Simulation summary

NpBr₄F [I4/m]
functional: r2SCAN+rVV10
magnetization: 0.12 T

YNiIO₆ [P312]
functional: r²SCAN
electron density-of-states effective mass: 0.69 m_e
300 K effective density of conduction-band states N_C: 1.4e+19 per cm³
energy offset of the next same-spin conduction band: 0.51 eV
effective hole mass: 7.7 m_e
hole density-of-states effective mass: 8.5 m_e
effective density of states in the valence band at 300 K: 6.2e+20 per cm³

Cu6InO8Cl [Fm-3m]
functional: r²SCAN
modulus of rigidity: 54.0 GPa
E: 146 GPa
Poisson's coefficient ν: 0.35
calculated density: 5.81 g cm⁻³
B: 165 GPa
Ranganathan–Ostoja-Starzewski anisotropy index: 0.00

Hf₂Ni₂Sb [P4/mbm]
functional: r²SCAN
Hf 5d contribution to N(E_F) in states per eV per Hf atom: 0.42
Ni 3d contribution to N(E_F) in states per eV per Ni atom: 0.20
Sb 5s contribution to N(E_F) in states per eV per Sb atom: 0.018
Sb 5p contribution to N(E_F) in states per eV per Sb atom: 0.099

Ta₅VRu₆ [Immm]
functional: r²SCAN
modulus of rigidity: 98.1 GPa
E: 261 GPa
Poisson's coefficient ν: 0.33
calculated density: 14 g cm⁻³
B: 254 GPa
Ranganathan–Ostoja-Starzewski anisotropy index: 0.33

TaO2F [Cc]
functional: r²SCAN
energy separation between the two highest valence bands: 0.04 eV

Cs₃GaTe₄ [Imm2]
functional: r2SCAN+rVV10
Re ε_r at 633 nm wavelength: 3.4
optical dielectric constant (imaginary part, 633 nm): 0.84

benitoite-type BaTiGe₃O₉
functional: r²SCAN
effective mass of holes in the a–b plane: 10 m_e
effective mass of holes in the c direction: 1.7 m_e